Simulation summary

r2SCAN+D3(BJ) run on NbLiO2 in #194, As at the Li position, 1 out of 8 finished: net spin moment of the cell = 2 μB, largest spin moment on one atom = 0.778 μB